Calculated properties

* Al3Pb [Pm-3m, No. 221]: LAK (remark: doubtful: the cell and its end members may not have kept one structure) energy of mixing from Pb and Al in the Fm-3m structure 501.9 meV/atom